[r2SCAN] silicon carbide (SiC) (F-43m), sheared along [-1-12] on (111), cell otherwise free to relax: Si-C bond length (most elongated bond of this type) under a shear strain of 0% = 1.886 angstrom, Si-C bond length (most elongated bond of this type) under a shear strain of 1.4% = 1.886 angstrom, Si-C bond length (most elongated bond of this type) under a shear strain of 3.5% = 1.887 angstrom, Si-C bond length (most elongated bond of this type) under a shear strain of 7% = 1.891 angstrom, Si-C bond length (most elongated bond of this type) under a shear strain of 10.5% = 1.897 angstrom, Si-C bond length (most elongated bond of this type) under a shear strain of 14% = 1.908 angstrom